Computed values

| Formula | Space group | Case | Functional | Remark | Result |
|---|---|---|---|---|---|
| Nb5Se4 | I4/m | Lu substituting for Nb (12-fold site), 1 in 15 | SG4 | - | D(E) averaged from about 0.4 eV below to about 0.4 eV above EF 0.600 states/eV per atom |
| Ru2MnNb | No. 123 | manganese-site rhenium, site fraction 1/8 | PBEsol | - | D(E) averaged from about 0.4 eV below to about 0.4 eV above EF 0.726 states/eV per atom; spin polarization near the Fermi level 12.29 %; total spin moment per cell 26.45 Bohr magnetons; maximum local spin moment 3.337 Bohr magnetons |
| Ti4C2AsSe | No. 187 | neutral missing carbon atom, 32-site supercell, all Δμ = 0 relative to the elemental phases | LDA | doubtful: it includes the strain energy of another functional's geometry | energy of formation 2.60 eV |
| Ca2Rh3Pt | R-3m | Ba substituting for Ca, 1 in 8 | MS0 | doubtful: it includes the strain energy of another functional's geometry | substitution energy 1.22 eV |
| TaWMo2N4 | C2 | neutral Mo vacancy (site 2 of 2), 24-atom cell | r2SCAN | - | D(E) averaged from about 0.4 eV below to about 0.4 eV above EF 0.301 states/eV per atom |
| ordered W0.5Mo0.5Se1.5Te0.5 | No. 25 | neutral tungsten-on-molybdenum antisite defect (site 1 of 2), 24-site supercell, all Δμ = 0 relative to the elemental phases | r2SCAN+rVV10 | - | energy of formation 0.41 eV |
| Zn12Ag3Ti | No. 123 | silver-site indium (site 1 of 2), site fraction 1/6 | HSE06 | - | substitution energy 0.89 eV |
| Ir2CoZn | P4mm | (110) surface, 3.8 Å film | r2SCAN | - | net magnetization 0.84 μB/atom |
| Al6Ni3CoW6 | No. 174 | - | PBEsol | - | atomic volume 14.3 Å^3/atom |
| ZrTiTe2Se2 | P2/m | - | rev-vdW-DF2 | - | formation enthalpy -1.02 eV atom⁻¹ |
| HgHI | P1 | - | HSE06+D3 | doubtful | harmonic average of the effective mass of holes over crystal directions 3.168 m_e |
| Sc3S2 | No. 167 | - | HSE06 | - | D(E) averaged from about 0.2 eV below to about 0.2 eV above EF 0.548 states/eV per atom |